Computed values

MS-PBEl run on ZrNbB2 [C2] finished: DOS within ~0.4 eV of EF = 0.399 states/eV per atom
DFT-PBEsol run on Pd6Ag5Sn [P2/m], neutral V_Pd (next to 6 Ag, 4 Pd and 2 Sn), periodic cell with 24 atoms finished: DOS within ~0.4 eV of EF = 0.323 states/eV per atom
DFT-HSE06 run on HgZn3Te4 [Cm], (010) facet, 10.9 Å thick finished: theoretical lowest direct bandgap = 2.018 eV
BEEF-vdW run on Cd2HgO3 [R-3m] finished: V/N = 16 A^3/atom